DFT results

According to DFT (r2SCAN), interstitial lithium in Hf3C2N (P-3m1, #164) has a binding energy of one added Li atom of -4.09 eV, a voltage for one added Li atom of -4.09 V, a volume that one added Li atom takes up of 8.3 Å³ and a change of the cell's net moment with one Li atom added of 0.00 μB.